Simulation summary

DFT (PBE) run on ordered GaTe₀.₅S₀.₅ (R3̄m) finished: density of states at the Fermi level = 0.424 states/eV per atom, mean Fermi velocity = 9.526 10⁵ m/s
r2SCAN meta-GGA run on ZrPbS (P4/nmm), at 1.5 GPa (remark: doubtful) finished: density of states at the Fermi level = 0.304 states/eV per atom
PW91 run on Pb₂HfNbO₆ (P4mm), at 9 GPa finished: density of states at the Fermi level = 0.452 states/eV per atom
r2SCAN+D4 run on InBi (Pmmn), -2% biaxial strain in the (001) plane finished: density of states at the Fermi level = 0.403 states/eV per atom
revPBE run on Fe5Co3Ni2 (Cmmm) finished: density of states at the Fermi level = 1.052 states/eV per atom, spin polarisation near the Fermi level = -69.31 %, largest spin moment on one atom = 2.814 μB
r2SCAN meta-GGA run on CaCu5-type LaCu₅ finished: density of states at the Fermi level = 0.645 states/eV per atom
r2SCAN meta-GGA run on rock-salt vanadium monocarbide (Fm3̄m) finished: density of states at the Fermi level = 0.542 states/eV per atom, mean Fermi velocity = 4.869 10⁵ m/s
DFT (PBEsol) run on titanium mononitride (TiN) (Fm3̄m), at 9 GPa finished: density of states at the Fermi level = 0.393 states/eV per atom, mean Fermi velocity = 7.555 10⁵ m/s, shear modulus (Hill average) = 220.4 GPa, Young's modulus (Hill average) = 543.7 GPa, elastic constant C11 = 738.8 GPa, elastic constant C12 = 140.1 GPa; vs experimental value: TiN (Fm-3m) at ambient pressure: shear modulus 176.2 GPa, Young's modulus 350 GPa; TiN (cubic, Fm-3m) at ambient pressure: C11 625 GPa, C12 165 GPa
DFT-LDA run on HfZr2CN2 (P3m1) finished: density of states at the Fermi level = 0.316 states/eV per atom
DFT (PBE) run on AuAg₂In (P3m1), +1.2% biaxial strain in the (11-20) plane (remark: doubtful) finished: density of states at the Fermi level = 0.270 states/eV per atom, mean Fermi velocity = 9.713 10⁵ m/s, energy relative to the unstrained cell = 0.399 meV/atom
DFT-LDA run on Cr3Si-type Mo₃Al finished: density of states at the Fermi level = 0.435 states/eV per atom
PBEsol+U run on CuGaTi2Se6 (P4/mmm) (remark: doubtful) finished: density of states at the Fermi level = 0.349 states/eV per atom
vdW-DF-cx run on WMn (Cmmm), +1.12% shear strain between [100] and [001] finished: density of states at the Fermi level = 0.845 states/eV per atom, mean Fermi velocity = 4.517 10⁵ m/s, spin polarisation near the Fermi level = 39.78 %, largest spin moment on one atom = 1.412 μB, energy relative to the unstrained cell = 0.690 meV/atom, shear stress = 1.456 GPa
DFT (PBEsol) run on cesium tetrachlorochromate(II) (Cs₂CrCl₄) (I4/mmm) finished: density of states at the Fermi level = 0.122 states/eV per atom, spin polarisation near the Fermi level = 100 %, largest spin moment on one atom = 3.414 μB
DFT (PBEsol) run on MnCo (P4/mmm) finished: density of states at the Fermi level = 1.083 states/eV per atom, mean Fermi velocity = 3.572 10⁵ m/s, spin polarisation near the Fermi level = 33.15 %, largest spin moment on one atom = 0.834 μB
DFT-LDA run on HfFeSe (F4̄3m), +2.4% uniaxial strain along [111] finished: density of states at the Fermi level = 0.115 states/eV per atom
DFT-LDA run on CoSb₆Se₂ (P6̄2m), on the lattice of CoSb6Te2 finished: density of states at the Fermi level = 0.629 states/eV per atom
WC run on WC-type NbN (P-6m2) finished: density of states at the Fermi level = 0.113 states/eV per atom
DFT (PBEsol) run on ordered Ta₀.₅Nb₀.₅ (Cmmm) finished: density of states at the Fermi level = 1.425 states/eV per atom, mean Fermi velocity = 5.352 10⁵ m/s
DFT (PBEsol) run on VMn₇C₂ (P4/mmm) (remark: doubtful) finished: density of states at the Fermi level = 0.851 states/eV per atom, spin polarisation near the Fermi level = -30.25 %, largest spin moment on one atom = 2.705 μB
DFT (PBEsol) run on CaZrC4 (P-1) finished: density of states at the Fermi level = 0.243 states/eV per atom
DFT-LDA run on SrCd₂Sb₂ (P3̄m1) finished: density of states at the Fermi level = 0.028 states/eV per atom
DFT-LDA run on Y₆InC₂Pb (P4/mmm) finished: density of states at the Fermi level = 0.328 states/eV per atom
DFT (PBEsol) run on LaYPt4Ga4 (P4mm), +2% biaxial strain in the (001) plane, other dimensions held (remark: doubtful) finished: density of states at the Fermi level = 0.696 states/eV per atom